Relaxed structures from a DFT study of interstitial B at the C core of the Lomer edge dislocation in SiC (F-43m)

They can include metastable forms and reference structures, such as a clean host or a free molecule. Learned potentials proposed many of the starting structures, and made any amorphous part.

The defect in the dipole's cell (BC280Si280, charge +1), relaxed in r2SCAN:
561
Lattice="15.3561 -15.482 -1.5404 15.3562 15.482 1.5401 0 0 12.3218" pbc="T T T"
Si 15.358 -13.814 0.002
C 16.996 -12.719 0.001
C 13.958 -12.643 0.002
Si 15.758 -9.394 0.001
Si 18.835 -9.437 0.001
Si 12.749 -9.319 0.002
Si 9.732 -9.216 -0.001
C 14.283 -8.266 0.001
C 17.319 -8.302 0.001
C 20.435 -8.344 0
C 8.187 -8.21 -0.001
C 11.272 -8.218 0
Si 6.651 -5.17 0
Si 9.724 -5.17 0
Si 12.729 -5.08 0
Si 15.72 -4.994 0
Si 18.805 -4.951 0
Si 21.955 -4.872 0
Si 25.133 -4.872 0
C 8.187 -4.185 0
C 5.183 -4.067 0
C 11.192 -4.067 0
C 14.154 -3.912 0
C 17.198 -3.863 0
C 20.319 -3.789 0
C 26.768 -3.79 0
C 23.544 -3.679 0
Si 7.042 -1.047 0
Si 9.333 -1.047 0
Si 4.203 -0.68 0
Si 12.171 -0.68 0
Si 1.185 -0.585 0
Si 15.19 -0.585 0
Si 18.216 -0.523 0
Si 28.872 -0.523 0
Si 21.223 -0.414 0
Si 25.865 -0.414 0
C 15.088 -14.903 1.539
Si 14.098 -11.558 1.544
Si 17.141 -11.627 1.542
C 18.771 -10.555 1.541
C 15.68 -10.486 1.542
C 12.697 -10.37 1.546
Si 8.187 -7.193 1.54
Si 11.272 -7.195 1.541
Si 14.288 -7.199 1.542
Si 17.324 -7.192 1.542
Si 20.433 -7.197 1.541
Si 23.544 -7.197 1.54
C 6.642 -6.187 1.54
C 9.733 -6.187 1.54
C 12.775 -6.127 1.541
C 15.784 -6.085 1.542
C 18.862 -6.072 1.542
C 21.986 -6.023 1.54
Si 8.187 -3.182 1.541
Si 5.257 -3.024 1.541
Si 11.118 -3.024 1.541
Si 14.023 -2.828 1.542
Si 17.064 -2.767 1.544
Si 20.21 -2.678 1.548
Si 26.878 -2.678 1.548
Si 23.544 -2.522 1.523
C 6.774 -2.055 1.541
C 9.601 -2.055 1.541
C 3.943 -1.762 1.54
C 12.432 -1.762 1.54
C 15.438 -1.672 1.54
C 18.513 -1.612 1.541
C 28.574 -1.613 1.541
C 21.693 -1.461 1.533
C 25.394 -1.461 1.533
Si 6.249 1.436 1.541
Si 10.126 1.436 1.541
Si 3.074 1.601 1.541
Si 13.301 1.601 1.541
Si 16.373 1.668 1.542
Si 19.37 1.767 1.546
Si 27.718 1.767 1.546
C 8.187 2.412 1.541
C 4.796 2.659 1.541
C 11.579 2.659 1.541
C 14.735 2.763 1.542
C 17.773 2.839 1.542
C 23.544 3.277 1.518
Si 6.625 5.954 1.541
Si 9.75 5.953 1.541
Si 12.896 6.044 1.541
Si 15.973 6.087 1.541
Si 18.982 6.163 1.542
Si 21.999 6.266 1.539
C 8.187 7.123 1.541
C 11.296 7.138 1.541
C 14.412 7.18 1.541
C 17.448 7.216 1.541
C 20.459 7.264 1.54
Si 19.003 10.402 1.54
Si 12.927 10.53 1.541
Si 16.011 10.488 1.54
C 14.533 11.619 1.54
C 17.577 11.57 1.54
Si 22.18 2.123 1.607
Si 24.907 2.123 1.607
C 20.644 3.065 1.556
C 26.443 3.065 1.555
Si 15.33 -13.819 3.081
C 13.929 -12.652 3.081
C 16.981 -12.723 3.081
Si 15.756 -9.395 3.083
Si 18.834 -9.437 3.081
Si 12.747 -9.318 3.085
Si 9.729 -9.218 3.079
C 14.282 -8.265 3.083
C 17.318 -8.302 3.082
C 20.435 -8.344 3.081
C 8.187 -8.209 3.079
C 11.27 -8.219 3.08
Si 6.651 -5.171 3.081
Si 9.724 -5.171 3.081
Si 12.729 -5.08 3.082
Si 15.722 -4.993 3.083
Si 18.808 -4.95 3.083
Si 21.96 -4.868 3.078
Si 25.128 -4.868 3.078
C 8.187 -4.185 3.081
C 5.182 -4.067 3.081
C 11.193 -4.067 3.081
C 14.155 -3.912 3.082
C 17.202 -3.863 3.083
C 20.323 -3.79 3.084
C 26.764 -3.79 3.084
C 23.544 -3.667 3.072
Si 7.04 -1.045 3.081
Si 9.335 -1.045 3.081
Si 4.189 -0.68 3.081
Si 12.186 -0.68 3.081
Si 1.145 -0.584 3.081
Si 15.23 -0.584 3.081
Si 18.326 -0.515 3.08
Si 28.761 -0.515 3.08
Si 21.513 -0.361 3.081
Si 25.574 -0.361 3.081
C 5.906 0.377 3.08
C 10.469 0.377 3.081
C 2.814 0.516 3.08
C 13.561 0.516 3.08
C 16.643 0.579 3.079
C 19.736 0.678 3.078
C 27.352 0.678 3.078
C 22.72 1.061 3.074
C 24.368 1.061 3.074
Si 8.187 3.583 3.082
Si 4.918 3.765 3.082
Si 11.457 3.765 3.082
Si 14.59 3.855 3.083
Si 17.634 3.923 3.085
Si 20.581 4.11 3.094
Si 26.507 4.11 3.094
Si 23.544 4.274 3.076
C 6.601 4.792 3.081
C 9.774 4.792 3.081
C 12.96 4.927 3.082
C 16.051 4.996 3.083
C 19.034 5.112 3.087
C 22.011 5.251 3.075
C 25.077 5.251 3.075
Si 11.298 8.285 3.081
Si 14.408 8.289 3.082
Si 17.443 8.283 3.082
Si 20.459 8.287 3.081
C 12.869 9.409 3.082
C 15.947 9.397 3.082
C 18.956 9.355 3.081
C 9.745 9.459 3.08
Si 14.667 12.715 3.084
Si 17.708 12.654 3.082
C 16.293 13.81 3.081
C 15.079 -14.905 4.621
Si 14.086 -11.564 4.621
Si 17.134 -11.63 4.621
C 18.768 -10.556 4.621
C 15.673 -10.489 4.621
C 12.684 -10.379 4.621
Si 8.187 -7.195 4.621
Si 11.27 -7.196 4.621
Si 14.289 -7.197 4.622
Si 17.325 -7.191 4.622
Si 20.435 -7.195 4.62
Si 23.544 -7.195 4.62
C 6.642 -6.188 4.621
C 9.732 -6.188 4.621
C 12.775 -6.127 4.622
C 15.786 -6.083 4.622
C 18.864 -6.071 4.622
C 21.989 -6.02 4.619
Si 8.187 -3.18 4.621
Si 5.254 -3.023 4.621
Si 11.121 -3.023 4.621
Si 14.032 -2.825 4.621
Si 17.083 -2.759 4.621
Si 20.241 -2.663 4.621
Si 26.846 -2.663 4.621
Si 23.544 -2.523 4.618
C 6.773 -2.054 4.621
C 9.602 -2.054 4.621
C 3.936 -1.762 4.621
C 12.439 -1.762 4.621
C 15.453 -1.671 4.621
C 18.545 -1.609 4.62
C 28.542 -1.609 4.62
C 21.759 -1.473 4.617
C 25.329 -1.473 4.617
Si 6.242 1.436 4.621
Si 10.133 1.435 4.621
Si 3.061 1.599 4.621
Si 13.314 1.599 4.621
Si 16.401 1.663 4.621
Si 19.421 1.759 4.623
Si 27.666 1.76 4.623
Si 22.25 2.082 4.627
Si 24.838 2.081 4.627
C 8.187 2.412 4.621
C 4.789 2.658 4.621
C 11.586 2.658 4.621
C 14.75 2.759 4.621
C 17.802 2.83 4.621
C 20.694 3.042 4.622
C 26.393 3.042 4.622
C 23.544 3.312 4.618
Si 6.625 5.954 4.621
Si 9.75 5.954 4.621
Si 12.897 6.044 4.622
Si 15.975 6.087 4.623
Si 18.984 6.164 4.625
Si 22.002 6.264 4.62
C 8.187 7.123 4.621
C 11.296 7.138 4.622
C 14.413 7.18 4.622
C 17.449 7.217 4.623
C 20.461 7.263 4.62
Si 19.002 10.402 4.622
Si 12.923 10.531 4.624
Si 16.009 10.489 4.623
C 14.53 11.619 4.624
C 17.576 11.57 4.622
Si 15.33 -13.819 6.161
C 13.929 -12.652 6.161
C 16.981 -12.723 6.161
Si 15.756 -9.395 6.159
Si 18.835 -9.437 6.16
Si 12.747 -9.319 6.157
Si 9.729 -9.218 6.163
C 14.282 -8.266 6.159
C 17.318 -8.303 6.16
C 20.436 -8.343 6.161
C 8.187 -8.21 6.163
C 11.27 -8.219 6.162
Si 6.651 -5.17 6.161
Si 9.724 -5.17 6.161
Si 12.731 -5.078 6.161
Si 15.727 -4.99 6.161
Si 18.814 -4.945 6.161
Si 21.964 -4.867 6.161
Si 25.124 -4.867 6.161
C 8.187 -4.184 6.161
C 5.181 -4.066 6.161
C 11.194 -4.066 6.161
C 14.158 -3.91 6.161
C 17.208 -3.859 6.161
C 20.332 -3.783 6.161
C 26.755 -3.784 6.161
C 23.544 -3.676 6.161
Si 7.039 -1.044 6.161
Si 9.336 -1.044 6.161
Si 4.185 -0.68 6.161
Si 12.19 -0.679 6.161
Si 1.138 -0.584 6.161
Si 15.237 -0.584 6.161
Si 18.34 -0.515 6.161
Si 28.748 -0.514 6.161
Si 21.536 -0.364 6.161
Si 25.551 -0.365 6.161
C 5.903 0.376 6.161
C 10.472 0.376 6.161
C 2.808 0.515 6.161
C 13.566 0.515 6.161
C 16.652 0.577 6.161
C 19.749 0.673 6.161
C 27.338 0.673 6.161
C 22.724 1.062 6.161
C 24.363 1.061 6.161
Si 8.187 3.582 6.161
Si 4.915 3.765 6.161
Si 11.46 3.765 6.161
Si 14.597 3.852 6.161
Si 17.646 3.918 6.161
Si 20.601 4.096 6.161
Si 26.486 4.096 6.161
Si 23.544 4.281 6.161
C 6.6 4.791 6.161
C 9.775 4.791 6.161
C 12.963 4.925 6.161
C 16.058 4.992 6.161
C 19.047 5.103 6.161
C 22.012 5.258 6.161
C 25.075 5.258 6.161
Si 11.296 8.287 6.161
Si 14.406 8.29 6.162
Si 17.442 8.285 6.162
Si 20.461 8.286 6.162
C 12.867 9.41 6.163
C 15.945 9.398 6.162
C 18.957 9.355 6.162
C 9.743 9.462 6.16
Si 14.648 12.723 6.162
Si 17.699 12.657 6.161
C 16.278 13.811 6.161
C 15.088 -14.903 7.703
Si 14.098 -11.559 7.697
Si 17.141 -11.627 7.699
C 18.771 -10.555 7.7
C 15.68 -10.486 7.699
C 12.697 -10.37 7.696
Si 8.188 -7.193 7.702
Si 11.272 -7.195 7.701
Si 14.289 -7.199 7.7
Si 17.325 -7.192 7.7
Si 20.435 -7.195 7.701
Si 23.544 -7.196 7.702
C 6.642 -6.187 7.702
C 9.733 -6.187 7.702
C 12.776 -6.126 7.701
C 15.786 -6.085 7.7
C 18.864 -6.072 7.699
C 21.989 -6.02 7.702
Si 8.187 -3.18 7.701
Si 5.254 -3.023 7.701
Si 11.121 -3.023 7.701
Si 14.032 -2.825 7.701
Si 17.083 -2.759 7.701
Si 20.241 -2.663 7.701
Si 26.846 -2.663 7.701
Si 23.544 -2.523 7.704
C 6.773 -2.054 7.701
C 9.602 -2.054 7.701
C 3.936 -1.762 7.701
C 12.439 -1.762 7.701
C 15.454 -1.671 7.701
C 18.545 -1.609 7.702
C 28.542 -1.609 7.702
C 21.759 -1.473 7.705
C 25.329 -1.473 7.705
Si 6.242 1.436 7.701
Si 10.133 1.435 7.701
Si 3.061 1.599 7.701
Si 13.314 1.598 7.701
Si 16.401 1.663 7.701
Si 19.421 1.759 7.699
Si 27.666 1.76 7.699
Si 22.25 2.082 7.695
Si 24.838 2.081 7.695
C 8.187 2.412 7.701
C 4.789 2.658 7.701
C 11.586 2.658 7.701
C 14.75 2.759 7.701
C 17.802 2.83 7.701
C 20.694 3.042 7.701
C 26.393 3.042 7.7
C 23.544 3.311 7.704
Si 6.625 5.954 7.701
Si 9.75 5.954 7.701
Si 12.896 6.045 7.701
Si 15.975 6.086 7.7
Si 18.984 6.163 7.697
Si 22.002 6.264 7.703
C 8.187 7.124 7.701
C 11.295 7.139 7.701
C 14.413 7.179 7.701
C 17.449 7.216 7.699
C 20.461 7.263 7.703
Si 19 10.404 7.701
Si 12.917 10.537 7.701
Si 16.004 10.492 7.701
C 14.523 11.623 7.701
C 17.573 11.571 7.701
Si 15.358 -13.814 9.24
C 16.996 -12.719 9.24
C 13.958 -12.643 9.239
Si 15.758 -9.394 9.24
Si 18.836 -9.437 9.241
Si 12.749 -9.319 9.239
Si 9.732 -9.216 9.242
C 14.283 -8.266 9.24
C 17.319 -8.302 9.24
C 20.436 -8.344 9.241
C 8.187 -8.21 9.242
C 11.272 -8.218 9.242
Si 6.651 -5.17 9.241
Si 9.724 -5.17 9.241
Si 12.73 -5.079 9.241
Si 15.722 -4.994 9.239
Si 18.808 -4.951 9.239
Si 21.96 -4.868 9.244
Si 25.128 -4.868 9.244
C 8.187 -4.185 9.241
C 5.182 -4.067 9.241
C 11.193 -4.067 9.241
C 14.156 -3.912 9.24
C 17.202 -3.864 9.238
C 20.323 -3.79 9.238
C 26.764 -3.79 9.238
C 23.544 -3.667 9.25
Si 7.04 -1.044 9.241
Si 9.335 -1.045 9.241
Si 4.189 -0.68 9.241
Si 12.186 -0.68 9.241
Si 1.145 -0.584 9.241
Si 15.23 -0.584 9.241
Si 18.326 -0.515 9.242
Si 28.761 -0.515 9.242
Si 21.513 -0.361 9.241
Si 25.574 -0.361 9.241
C 5.906 0.377 9.242
C 10.469 0.377 9.242
C 2.814 0.516 9.242
C 13.561 0.516 9.242
C 16.643 0.579 9.243
C 19.736 0.678 9.244
C 27.352 0.678 9.244
C 22.72 1.061 9.248
C 24.368 1.06 9.248
Si 8.187 3.583 9.241
Si 4.918 3.766 9.241
Si 11.457 3.765 9.241
Si 14.59 3.855 9.24
Si 17.634 3.923 9.238
Si 20.581 4.11 9.228
Si 26.507 4.109 9.228
Si 23.544 4.273 9.246
C 6.601 4.792 9.241
C 9.774 4.792 9.241
C 12.959 4.927 9.241
C 16.051 4.996 9.24
C 19.034 5.112 9.236
C 22.011 5.251 9.247
C 25.077 5.251 9.247
Si 11.296 8.287 9.241
Si 14.406 8.29 9.24
Si 17.443 8.283 9.24
Si 20.459 8.287 9.241
C 12.867 9.41 9.24
C 15.945 9.397 9.24
C 18.955 9.355 9.241
C 9.743 9.462 9.243
Si 14.648 12.723 9.241
Si 17.699 12.657 9.241
C 16.277 13.811 9.242
Si 22.181 2.123 10.715
Si 24.907 2.123 10.715
C 15.148 -14.899 10.782
Si 14.102 -11.557 10.782
Si 17.144 -11.626 10.782
C 18.773 -10.554 10.782
C 15.683 -10.485 10.782
C 12.697 -10.373 10.782
Si 8.188 -7.192 10.782
Si 11.272 -7.194 10.781
Si 14.288 -7.199 10.781
Si 17.324 -7.192 10.781
Si 20.434 -7.197 10.782
Si 23.544 -7.197 10.782
C 6.642 -6.187 10.782
C 9.733 -6.187 10.781
C 12.775 -6.126 10.781
C 15.784 -6.085 10.781
C 18.862 -6.072 10.781
C 21.986 -6.023 10.782
Si 8.187 -3.181 10.781
Si 5.257 -3.024 10.781
Si 11.118 -3.024 10.781
Si 14.023 -2.828 10.781
Si 17.064 -2.767 10.778
Si 20.21 -2.678 10.774
Si 26.878 -2.679 10.774
Si 23.544 -2.523 10.799
C 6.774 -2.055 10.781
C 9.601 -2.055 10.781
C 3.942 -1.762 10.782
C 12.432 -1.762 10.782
C 15.439 -1.672 10.782
C 18.513 -1.613 10.781
C 28.575 -1.613 10.781
C 21.693 -1.461 10.789
C 25.394 -1.461 10.789
Si 6.249 1.436 10.781
Si 10.126 1.436 10.781
Si 3.074 1.601 10.781
Si 13.301 1.601 10.781
Si 16.373 1.668 10.78
Si 19.37 1.767 10.776
Si 27.718 1.767 10.776
C 8.187 2.412 10.781
C 4.796 2.659 10.781
C 11.579 2.659 10.781
C 14.734 2.763 10.781
C 17.773 2.838 10.78
C 20.644 3.064 10.767
C 26.443 3.064 10.767
C 23.544 3.277 10.804
Si 6.625 5.954 10.781
Si 9.75 5.954 10.781
Si 12.895 6.045 10.781
Si 15.973 6.087 10.78
Si 18.982 6.163 10.78
Si 21.999 6.266 10.783
C 8.188 7.124 10.782
C 11.295 7.138 10.781
C 14.412 7.18 10.781
C 17.448 7.216 10.781
C 20.459 7.263 10.782
Si 19.001 10.403 10.781
Si 12.923 10.531 10.779
Si 16.009 10.488 10.78
C 14.53 11.618 10.779
C 17.575 11.57 10.781
C 5.914 0.377 12.322
C 10.46 0.377 12.322
C 2.836 0.518 12.322
C 13.539 0.518 12.322
C 16.583 0.583 12.322
C 19.569 0.671 12.322
C 27.519 0.671 12.322
B 23.543 0.816 12.322
C 22.193 1.108 12.322
C 24.894 1.107 12.322
Si 8.187 3.583 12.322
Si 4.92 3.766 12.322
Si 11.455 3.766 12.322
Si 14.587 3.856 12.322
Si 17.629 3.925 12.322
Si 20.583 4.107 12.322
Si 26.505 4.107 12.322
Si 23.544 4.28 12.322
C 6.601 4.792 12.322
C 9.773 4.792 12.322
C 12.958 4.927 12.322
C 16.048 4.997 12.322
C 19.034 5.109 12.322
C 22.01 5.252 12.322
C 25.078 5.252 12.322
Si 11.298 8.285 12.322
Si 14.407 8.289 12.321
Si 17.443 8.283 12.322
Si 20.459 8.287 12.322
C 12.869 9.409 12.321
C 15.947 9.397 12.321
C 18.956 9.356 12.322
C 9.745 9.459 12.323
Si 14.667 12.715 12.318
Si 17.708 12.654 12.321
C 16.292 13.81 12.322
